Computed values

RbSnTe2S (P-1, No. 2) by LDA (remark: doubtful: it includes the strain energy of another functional's geometry) => ΔH_f -0.54 eV per atom
PtGe2, slab cut parallel to the (110) plane, approx. thickness 11 Å, Ir instead of the outermost Pt by rMS-RPBEl => calculated band gap 0.00 eV
CrIr2Zn (P4/mmm, No. 123), neutral H_i, 32-site supercell, all Δμ = 0 relative to the elemental phases by r2SCAN => formation enthalpy 0.33 eV
Hf5Zn3 (P4/mmm, No. 123), neutral V_Hf (14-fold site), supercell of 32 atoms by MS-B86bl => density of states within about 0.4 eV of the Fermi energy 0.720 states/eV per atom
ScInAl(11-20) (P-6m2, No. 187), 9.3 Å thin film by LDA (remark: doubtful) => density of states within about 0.2 eV of the Fermi energy 0.651 states/eV per atom
V4Mo, (0001) film, about 9 Å thick ({111} on the underlying cubic axes), with Ta for the outermost V by HSEsol => calculated band gap 0.00 eV
ordered In0.5Al0.5P0.125As0.875 (R3m, No. 160), neutral V_In (site 1 of 4), supercell of 48 atoms by r2SCAN (remark: doubtful) => net μ_spin per cell 0.989 Bohr magnetons
MgAu2F8 (P21/c), Ag substituting for Mg, 1 in 4 by r2SCAN => unit-cell edge length a 5.544 Å, cell length b 5.494 Å, lattice parameter c 10.91 Å, mean distance between the dopant and its 6 nearest neighbours 2.232 Å, change in average atomic volume 1.571 %
clausthalite (PbSe), Mo_Pb, substitution level 1/16 by r2SCAN (remark: doubtful) => substitution energy E_sub 2.29 eV
Ba3MoO6 (C2/m), (010) surface, 12.1 Å film by r2SCAN (remark: doubtful: the cells may differ in a second way, such as a distortion that only some of them made, so their differences needn't come from the stated change) => E_vac − E_VBM 4.73 eV
TaNbCAs (P-6m2), Ga substituting for As (next to 6 Nb), 1 in 8 by r2SCAN+rVV10 => density of states within about 0.4 eV of the Fermi energy 0.301 states/eV per atom
Y2CN2O2 (P6_3/mmc, No. 194), neutral V_C, supercell of 42 atoms by PBEsol => net μ_spin per cell 2 Bohr magnetons, largest on-site spin moment 0.365 Bohr magnetons
ordered Hf0.5Zr1.5Au(110) (P4mm, No. 99), 4.6 Å thin film by r2SCAN => density of states within about 0.2 eV of the Fermi energy 1.303 states/eV per atom
HfTiBi (Pnma, No. 62) by r2SCAN => density of states within about 0.4 eV of the Fermi energy 0.729 states/eV per atom
ZnInF6(11-20) (R-3, No. 148), 10.5 Å thin film by mTASK => density of states within about 0.2 eV of the Fermi energy 0.708 states/eV per atom
Ni5InSe (P4/mmm, No. 123), S_Se, substitution level 1/4 by r2SCAN => density of states within about 0.4 eV of the Fermi energy 0.575 states/eV per atom
NbW2C3 (P-6m2, No. 187), N_C (next to 6 W), substitution level 1/12 by r2SCAN+D3(BJ) => substitution energy E_sub -1.60 eV
YZrAs(100) (P4/nmm, No. 129), 8.1 Å thin film by MS0 => density of states within about 0.2 eV of the Fermi energy 1.103 states/eV per atom
CdHg4ZnS6(010) (Cm, No. 8), 18.4 Å thin film by PET-OMat-S (machine-learned potential) => surface energy 0.18 J m⁻²
MgIn9Ga2 (P4/mmm) by SOGGA => density of states within about 0.4 eV of the Fermi energy 0.424 states/eV per atom
Hf2NbCN2(110) (I4mm, No. 107), 11.2 Å thin film by optB86b-vdW => density of states within about 0.2 eV of the Fermi energy 0.323 states/eV per atom
BaMgAl2Si (Imm2, No. 44) by HISS => calculated band gap 0.00 eV
ordered Ga0.4Al0.6As0.6Sb0.4 (Imm2, No. 44) by PET-OMAD-S (machine-learned potential) => mean atomic volume 25.2 Å³/atom
MgRuIrGe (F-43m), (110) surface, 4.3 Å film by WC => density of states within about 0.2 eV of the Fermi energy 1.437 states/eV per atom